formula	space group	case	method	remark	formation energy [eV]
Bi3SbSeTe5	P1	neutral Bi-site vacancy (site 2 of 3), 30-atom supercell, referenced to the pure elements	PET-MAD-S 1.6+D3(BJ) (machine-learned potential)	-	2.0
Ti-Mo-Al compound Ti3MoAl8	Imm2	neutral C interstitial, 24-atom supercell, referenced to the pure elements	r2SCAN	-	0.1
GeBiSbSe4	R3m	neutral Sb-site vacancy, 28-atom supercell, referenced to the pure elements	LDA	doubtful: it includes the strain energy of another functional's geometry	1.9
Pt-Ni-Al compound Pt3NiAl4	R3	neutral H interstitial, 32-atom supercell, referenced to the pure elements	BLYP	doubtful: it includes the strain energy of another functional's geometry	1.0
indium gallium nitride InGaN2	P3m1	neutral In-on-Ga antisite, 36-atom supercell, referenced to the pure elements	PBE	doubtful: it includes the strain energy of another functional's geometry	1.5
Ir-Cu-Al compound IrCuAl4	I422	neutral Ir-site vacancy, 24-atom supercell, referenced to the pure elements	r2SCAN	-	2.9
rock-salt LiCl	Fm-3m	neutral Li interstitial, 54-atom cell, Li-rich	r2SCAN	doubtful: it includes the strain energy of another functional's geometry	3.5
Ga6P5As	P3m1	neutral Ga-on-P antisite (site 3 of 5), 36-atom supercell, referenced to the pure elements	r2SCAN	doubtful: it includes the strain energy of another functional's geometry	2.9
zinc aluminum indium selenide ZnAlInSe4	I-4	neutral Al-site vacancy, 35-atom supercell, referenced to the pure elements	PBE	doubtful	4.9
ZnCdTe2	I-42d	neutral Cd vacancy, 32-atom cell, from the pure elements	optB88-vdW	doubtful: it includes the strain energy of another functional's geometry	1.9
potassium lanthanum chloride KLaCl4	R-3m	neutral Cl-site vacancy (10-fold site), 24-atom supercell, referenced to the pure elements	PBE	-	3.7
AgAl	R-3m	neutral Ag-on-Al antisite, 32-atom cell, Ag-rich	r2SCAN+D4	doubtful: it includes the strain energy of another functional's geometry	-0.1
zirconium titanium silicide ZrTiSi4	Amm2	neutral Zr-site vacancy, 30-atom supercell, referenced to the pure elements	PBEsol	-	3.7
high-pressure rhombohedral KO3Cl	-	neutral Cl-site vacancy, 45-atom supercell, referenced to the pure elements	SevenNet-0+D3(BJ) (machine-learned potential)	-	1.7
gallium aluminum arsenide Ga5AlAs6	C222	neutral As-site vacancy (next to 4 Ga), 24-atom supercell, referenced to the pure elements	SCAN	doubtful: it includes the strain energy of another functional's geometry	3.6
ilmenite-type sodium metaniobate	R-3	neutral O self-interstitial, 40-atom supercell, referenced to the pure elements	PBE	doubtful: it includes the strain energy of another functional's geometry	1.0